Simulation summary

## K₂CaTe₂ (space group Ibam)
DFT (PBEsol) results
remark: without LO-TO splitting
highest optical phonon frequency at Γ: 248 cm⁻¹

## ScGa₅N₆ (space group P4̄m2), on the lattice of ScAl5N6
r2SCAN50 results
calculated bandgap energy: 6.37 eV

## Ru₅Cu (space group P6̄2m), on the lattice of Ru5Pt
HSE06 hybrid DFT results
average DOS within approximately ±0.2 eV of the Fermi level: 0.681 states/eV per atom

## AgRhS₂ (space group P3̄m1)
r2SCANh results
calculated bandgap energy: 0.94 eV

## Ag₂CdSiSeTe₃ (space group Cm), -2.4% biaxial strain in the (100) plane
HSE06 hybrid DFT results
lattice parameter a: 8.758 Å
length of lattice vector b: 8.607 Å
c-axis lattice parameter: 7.424 Å
mass density: 5.785 g/cm3
avg. NN distance r_NN: 2.518 Å
shortest Si–neighbor distance in the first coordination shell: 2.284 Å

## AlVO₄ (space group C2/m)
SOGGA11 results
formation energy per atom: -2.29 eV per atom

## Pb2SnSiAs4 (space group I-4), on the lattice of Cd2SnSiAs4
DFT (PBEsol) results
remark: without LO-TO splitting
highest optical phonon frequency at Γ: 408 cm⁻¹

## Ca2Al3GaTe8 (space group Pm)
DFT (PBEsol) results
formation energy per atom: -0.74 eV per atom